compound, case, method, shortest O-Al bond length between adsorbate and surface [angstrom], "r_min(H···O), hydrogen bond O–H···O with adsorbate as H donor [angstrom]", largest change in oxygen-hydrogen bond length on adsorption [angstrom]
H2O adsorbed on the clean α-Al2O3(1-102) surface, "not dissociated, surface concentration 0.82E14 cm-2", r²SCAN+rVV10, 1.92, 1.54, 0.084